Calculated properties

formula, symmetry, case, theory, remark, result
Ir, #225, "Os diffusion via vacancies, on Ir's site, paired with a vacancy of Ir", DFT (r2SCAN), -, "net atomic charge of Os from Bader analysis, lowest-energy state 0.34 e; Os magnetic moment in the lowest-energy configuration 0 μ_B; relaxation volume Ω_rel of the lowest-energy state -5.5 Å³; shortest Os-Ir distance in the lowest-energy state 2.68 angstrom"
monoclinic ZrO2, -, "pair made of Sc incorporated on the Zr sublattice and Sc incorporated on the Zr sublattice, charge 0, atom: Sc with 7 O at 2.08 to 2.25 Å, part of the defect", r²SCAN ΔSCF, "such values missed their lab check, which had only other elements", "Sc 2p core-level binding energy shift relative to substitutional Sc on the Zr site in charge state -1 0.18 eV; initial-state term of ΔEB(Sc 2p) (reference: Sc on the Zr site, defect charge -1) 0.22 eV; final-state relaxation contribution to the Sc 2p BE shift (reference: Sc on the Zr sublattice at charge -1) -0.04 eV"
amorphous In-Zn oxide (In:Zn = 1:1), -, "In atom (bonded to 6 O; 3.69 Å from the defect) at interstitial H (charge -1; as a hydroxyl; nearest metals In at 2.6 Å, In at 2.7 Å, In at 3.2 Å, In at 3.2 Å and In at 3.4 Å)", LAK on r²SCAN geometries, "such values missed their lab check, which had only other elements; a learned potential made the glass; it may ionize in a larger cell; metals trap two of the electrons, and in HSE06 such forms are almost never as stable as charge +1", quadrupole coupling constant C_Q of ¹¹⁵In -202 MHz
C, Fd-3m, "Nb on C's site, charge 0, spin 1/2, about D2d symmetry, nucleus: C with 4 C at 1.49 to 1.56 Å, 2.6 Å from the atom with the most spin, mean of 8 alike", r²SCAN on HSE06 geometries, -, local spin population from Voronoi analysis 0.018 electrons
gas-phase protolysis WHCp2I + HI → WCp2I2 + H2, -, -, PBE0-D3(BJ)//ωB97X-D3(BJ), the same calculation in ωB97M-V missed its lab check on transition metals' reaction enthalpies, ΔH_rxn at 298 K -54.2 kJ mol⁻¹
"Br-for-OH exchanged AlN(10-10) at 1.1 per nm², with one OH on each top Al and one H on each top N before the exchange", -, 0.93 nm² cell, r²SCAN+rVV10, the starting surface has a lower form, "mean net atomic charge (Bader) before modification, surface Al that gains 1 added Br neighbours 2.52 e; mean atoms-in-molecules (AIM) Bader charge after the modification for surface Al having 1 added Br in its coordination shell 2.48 e; ⟨d(Al–N)⟩ of the intact back bonds before modification for surface Al bonded to 1 of the added Br atoms 1.893 angstrom; average length of the unbroken Al–N back bonds after surface modification, for surface Al atoms with 1 added Br attached 1.882 angstrom"
reaction N2H4* → 2 NH2* on Ru(0001) precovered with 3.1 Me-amd per nm², -, "1.59 nm² cell, Me-amd: N,N'-dimethylacetamidinate", rev-vdW-DF2, this method missed its lab check on clean surfaces' barriers, activation energy (Ea) relative to the adsorbed reactant state 0.50 eV; reverse reaction barrier with respect to separately adsorbed products 2.53 eV
beta-Si3N4, -, "pair made of B incorporated on the Si sublattice and Ti incorporated on the Si sublattice, charge 0, spin 1/2, about Cs symmetry, nucleus: N with 3 Si at 1.74 to 1.75 Å, 2.82 Å from the atom with the most spin, mean of 2 alike", r²SCAN on HSE06 geometries, -, ¹⁴N quadrupole coupling constant e²qQ/h -1.44 MHz; local spin population from Voronoi analysis 0.088 electrons
"scandium and vanadium co-doped HfO2, monoclinic P21/c polymorph, 3.12% and 3.12% of cation sites respectively", -, "stress-free, one quasi-random Hf30ScVO64 cell", r²SCAN+rVV10, -, angle between the a and c axes of the monoclinic cell (β) 99.3 deg; cell volume normalised by the number of cation sites 34.06 Å³
4H-SiC, P63mc, "Tc on Si's site, 4H polytype, charge 0, spin 1/2, on the quasi-cubic site of Si, about C1 symmetry, nucleus: Si with 4 C at 1.88 to 1.90 Å, 3.02 Å from the atom with the most spin", DD-PBE0 on HSE06 geometries, -, local spin population from Voronoi analysis 0.018 electrons
amorphous In-Zn oxide (In:Zn = 1:3), -, "Zn atom (bonded to 5 O; 3.98 Å from the defect) at an O vacancy with one H 2.2 Å away (charge -1; as H on metal; the missing O was bonded to 1 In and 3 Zn; the metals nearest to the vacant site are Zn at 1.6 Å, In at 1.9 Å, Zn at 2.1 Å, Zn at 2.2 Å and Zn at 3.2 Å)", HSE06 on r²SCAN geometries, "such values missed their lab check; a learned potential made the glass; the structure isn't a minimum in HSE06; it may ionize in a larger cell; metals trap two of the electrons, and in HSE06 such forms are almost never as stable as charge +1", ⁶⁷Zn NMR quadrupolar coupling parameter C_Q 17.6 MHz
amorphous SiO2 with 4.1 F per nm², -, "ligand transfer F* + BBr3 → Br* + BFBr2, which hands Br to a top Si atom (originally bonded to 3 O and 1 F), 1.45 nm² cell", r²SCAN+rVV10, "one patch of a glass that a learned potential made; the surface is metastable, as it has a lower form", "interatomic Br-Si distance in the activated complex (bond made by the reaction) 2.63 angstrom; interatomic B-F distance in the activated complex (bond made by the reaction) 1.57 angstrom; B-Br separation at the saddle point (bond broken in the reaction) 2.07 angstrom; F-Si separation at the saddle point (bond broken in the reaction) 1.81 angstrom; lower bound on ν‡, the imaginary frequency at the saddle point 102 cm^-1"
amorphous 3:1:1 indium-gallium-zinc oxide, -, "O atom (bonded to 2 In and 1 Zn; 2.44 Å from the defect) at an O vacancy with one H 2.7 Å away (charge -1; as H on metal; the missing O was bonded to 2 In and 1 Ga; the metals nearest to the vacant site are In at 1.5 Å, Ga at 1.7 Å, In at 2.9 Å, Zn at 3.2 Å and In at 3.3 Å)", DFT (r2SCAN), "such values missed their lab check; a learned potential made the glass; metals trap two of the electrons, and in HSE06 such forms are almost never as stable as charge +1; includes a lasting rearrangement of the glass", ¹⁷O quadrupolar coupling constant C_Q 3.92 MHz; η (EFG) 0.64
clean Mo(110) surface, -, "surface Mo atom (bonded to 10 Mo, and to Cl of the adsorbate; level with the adsorbate-free surface's top heavy atom; one of 2 alike) beside intact adsorbed AlMeCl2, coverage 0.89 per nm²", RPBE ΔSCF on r²SCAN+rVV10 geometries, "its lab check passed, but had no case like this; at best metastable, as a reacted form is lower", "EB(Mo 3d5/2) (EF = 0, calibrated to one experimental line) 227.74 eV; Mo 3d5/2 BE shift from the substrate signal -0.16 eV"
hexagonal La2O3, #164, "pair made of Hf incorporated on the La sublattice and an O interstitial, charge +2, spin 1/2, about C1 symmetry, nucleus: La with 8 O at 2.34 to 3.14 Å, 4.88 Å from the atom with the most spin", DD-PBE0 on HSE06 geometries, -, local spin population from Voronoi analysis 0.002 electrons
gas-phase ligand exchange Mo((CH3)3CN)2(N(CH3)2)2 + SiH2Cl2 → Mo((CH3)3CN)2(N(CH3)2)Cl + SiH2ClN(CH3)2, -, -, r²SCAN-D4//ωB97X-D3(BJ), not checked against measurements, enthalpy barrier at 298 K with respect to the free reactants on the singlet potential energy surface 3.3 kJ mol⁻¹
bare (100) face of TiN, -, "C atom (bonded to 2 H and 2 C; one of 2 alike) of intact adsorbed BuOH, coverage 0.86 per nm²", r²SCAN ΔSCF on r²SCAN+rVV10 geometries, not checked against measurements; the hole is probably overscreened in this small cell, "core-level C 1s binding-energy shift (relative to C bonded to 2 H and 2 C in gaseous BuOH, a mean over 2 such atoms, after adding the adsorbate-free surface's work function) -1.20 eV; final-state (screening) part of the C 1s shift (relative to C bonded to 2 H and 2 C in gaseous BuOH, a mean over 2 such atoms, after adding the adsorbate-free surface's work function) -1.81 eV"
aqueous-phase In–O bond scission via O-attack of NH2OH on the In2O3 model cluster In(OH)2(H2O)-OIn(OH)2(H2O), -, "3 further explicit waters, etchant at 1 mol/L, a path on which the metal first binds the new group", ωB97M-V/C-PCM//B3LYP-D4, "this method missed its lab check; the metal has fewer neighbors than in many solids, so may react far more easily than its film; the metal may hold too few waters; ωB97M-V's barriers on metals are below measured ones; forms with a further bridge, which can be much lower, were left out", "effective activation Gibbs energy at 25 °C (maximum rise above the lowest preceding minimum, reactants included) 52.9 kJ mol⁻¹; lg(k/s⁻¹) per bond from Eyring theory at 25 °C and c(etchant) = 1 mol/L 3.5"
amorphous In-Ga mixed oxide with a molar In-to-Ga ratio of 1:5, -, "Ga atom (bonded to 5 O; 3.78 Å from the defect) at an O vacancy holding one H (charge -1; as H on metal; the missing O was bonded to 1 In and 2 Ga; nearest metals Ga at 1.3 Å, Ga at 1.8 Å, In at 2.4 Å, Ga at 3.1 Å and Ga at 3.6 Å)", DFT (r2SCAN), "such values missed their lab check; a learned potential made the glass; the structure isn't a minimum in HSE06; it may ionize in a larger cell; metals trap two of the electrons, and in HSE06 such forms are almost never as stable as charge +1", nuclear quadrupole coupling constant C_Q of ⁷¹Ga 9.5 MHz; η (EFG) 0.71
non-crystalline InGaZnO4, -, "reaction Zn-O + NH3 → Zn-NH2 + H-O of one molecule with one Zn-O bond, at one 1.97 Å bond picked as typical, with the attacked Zn bonded to 5 O, and the leaving O to 1 Ga, 1 Zn and 1 In at angles of 99° and 126° to the bond", rev-vdW-DF2 on r²SCAN+rVV10 geometries, "barely checked against measurements; a learned potential made the glass; other bonds change too; probably about 0.2 eV too low, to judge by coupled cluster on molecules; the search is unsure in glasses with a metal; the attacked bond doesn't fully break", transition state energy ETS (referenced to the free gas and pristine glass) 2.43 eV
interstitial N atom beneath the Al3Ta(110) surface with Al termination, -, "the most weakly bound atom of an adsorbed layer of 4.3 N atoms/nm² (3 per cell), with the others left on the surface, most stable site 2.15 to 5 Å deep", rev-vdW-DF2, -, "N vibrational frequency (lowest of three modes, frozen lattice) 427 cm^-1; N vib. freq. (fixed host, 2nd highest of 3 modes) 442 cm^-1; N vibrational frequency (highest of three modes, frozen lattice) 462 cm^-1"
"calcium-doped Hf0.5Zr0.5O2, antipolar orthorhombic phase (Pbca), 6.25% of cation sites doped, 3.12% of oxygen sites vacant as compensation", -, "clamped to the polar phase's (111) plane at -2% biaxial strain, in its own lowest orientation, one quasi-random Hf15Zr15Ca2O62 cell", HSE06 on r²SCAN+rVV10 geometries, not checked against measurements, computed bandgap (counting any defect levels) 5.49 eV
amorphous In-Ga mixed oxide with a molar In-to-Ga ratio of 1:2, -, "O atom (bonded to 1 In and 3 Ga; 3.06 Å from the defect) at an O vacancy holding one H (charge +1; as H on metal; the missing O was bonded to 2 In and 1 Ga; nearest metals Ga at 1.7 Å, In at 2.1 Å, In at 2.3 Å, Ga at 3.4 Å and Ga at 3.5 Å)", HSE06 on r²SCAN geometries, such values missed their lab check; a learned potential made the glass, ¹⁷O quadrupolar coupling constant C_Q 3.13 MHz
WN, #221, "S at an interstitial site, S takes a site of N and pushes that atom out, under 1 bar each of H2S and H2, if no compound forms", DFT (r2SCAN), "not checked against measurements; the lowest interstitial has a host atom off its site, which may take a high barrier to reach; in the undisturbed crystal it would dissolve less, bind to vacancies more strongly and perhaps move faster", log10 of the equilibrium concentration of dissolved S in atoms per host atom at 100 °C -43.0; log10 of the equilibrium concentration of dissolved S in atoms per host atom at 400 °C -24.9; log10 of the equilibrium concentration of dissolved S in atoms per host atom at 800 °C -16.4
dissociation of adsorbed NbBr5 into NbBr4* and Br* on Si-terminated NbSi2(10-12) bearing 6.5 CH3 per nm², -, 1.53 nm² cell, harmonic transition-state theory on RPBE//rev-vdW-DF2, "the surface itself rearranges; includes a transfer of charge that depends on the cell, and is probably overstated; it may split as it lands; the barrier may be far too high, as the path may not begin at the reactant's lowest pose; the layer rearranges into a higher form than its reference, and a lower one may exist; may include a further rebuilding of the surface; only an estimate, as no saddle converged; may be too fast, as any rise to the separated fragments isn't counted", log10 of the forward rate coefficient in s⁻¹ at 200 °C -22.9; log10 of the forward rate coefficient in s⁻¹ at 300 °C -17.2; log10 of the forward rate coefficient in s⁻¹ at 400 °C -13.1
monoclinic HfO2, -, "pair made of La incorporated on the Hf sublattice and S incorporated on the O sublattice, in its lowest form at each charge", DD-r²SCAN, not checked against measurements, "Ω_rel for q = -1 with EF at the valence-band maximum 16.1 Å³; relaxation volume ΔV_rel of the -1 charge state, Fermi energy at the conduction band edge 14.9 Å³; gradient of formation energy against tensile biaxial strain, (001) plane, charge -1, p-type limit (EF at VBM) -559 meV/%; dE_f/dε (uniaxial stress ∥ [100], tensile ε > 0, q = -1, EF = E_VBM) -119 meV/%"
OH⁻ attack on the Si–N bond of Si(SiH3)3–NHSiH3 (SiRN cluster model) in water, -, "3 further explicit waters, etchant at 1 mol/L, associative path", ωB97M-V/SMD//B3LYP-D4, this method missed its lab check; the change with temperature is unreliable; ωB97M-V's Si-N barriers are far below those from measured etch rates, "effective activation Gibbs energy at 80 °C (maximum rise above the lowest preceding minimum, reactants included) 71.5 kJ mol⁻¹; lg(k/s⁻¹) per bond from Eyring theory at 80 °C and c(etchant) = 1 mol/L 2.3"
monoclinic Ga2O3, -, "pair made of Be incorporated on the Ga sublattice and Zr incorporated on the Ga sublattice, charge +1, spin 1/2, on the Ga site with 4 O at a mean 1.84 Å and the Ga site with 6 O at a mean 2.00 Å, about C1 symmetry, nucleus: Ga with 6 O at 1.91 to 2.11 Å, 2.11 Å from the atom with the most spin", hybrid DFT (HSE06), the isotropic part lacks core polarization, principal value of A(⁶⁹Ga) closest to zero -44.4 MHz; gallium-69 hyperfine parameter along the principal axis of second-strongest coupling -44.7 MHz; principal value of A(⁶⁹Ga) with the greatest magnitude -46.9 MHz
Zn2SnO4 (P4122) with Ce on 6.25% of the Zn sites (1.5×10²¹ cm⁻³), -, "periodic array of neutral dopants, site beside 4 O, at the undoped r2SCAN lattice, site symmetry 2, no spin-orbit coupling", DFT (r2SCAN), not checked against measurements, "shift of the valence band maximum on doping, referenced to the host atomic cores -0.069 eV; spectral weight retained by the valence band edge 94 %; Ce-projected weight of the valence-band edge 0.3 %; minority-minus-majority spin splitting of the valence band maximum (VBM) 0.000 eV; energy shift of the bottom of the conduction band on doping, with the cores of the host atoms lined up 0.081 eV; spectral weight retained by the conduction band edge 90 %"
the reaction Cu(hfac)(cod)* → Cu(cyclo[CCH2CH2CHCHCH2CH2CH])(hfac)* + H* on Al-terminated θ-CuAl2(001) precovered with 3.8 C2H5 per nm², -, "1.83 nm² cell, cod: 1,5-cyclooctadiene, hfac: hexafluoroacetylacetonate", harmonic transition-state theory on rev-vdW-DF2, "this method missed its lab check on clean surfaces' barriers; the layer rearranges into a higher form than its reference, and a lower one may exist; an adsorbed state may be short-lived; it may split as it lands; the barrier may be too high, as the path starts above the reactants' lowest state; the surface itself rearranges; may be too fast, as any rise to the separated fragments isn't counted", log10 of the forward rate coefficient in s⁻¹ at 200 °C 0.2; log10 of the forward rate coefficient in s⁻¹ at 300 °C 2.3; log10 of the forward rate coefficient in s⁻¹ at 400 °C 3.8
IrSi, #62, "V_Si–F complex, F next to 4 Ir, including the vacancy's formation, F taken from HF with release of H2, removed Si referred to the pure element", RPBE on rescaled r²SCAN geometries, not checked against measurements, dissolution energy neglecting zero-point vibrations 4.75 eV; heat of solution with the ZPE correction calculated in r2SCAN 4.68 eV
cadmoselite (CdSe), -, Pt at an interstitial site, r²SCAN+rVV10, the spin is unsure; a lower state may be missing, "number of unpaired electrons (q = +2) 0.0; number of unpaired electrons (q = +1) 1; number of unpaired electrons (q = 0) 0.0; Pt site-projected magnetic moment inside the PAW augmentation sphere, defect charge +1 0.40 μ_B"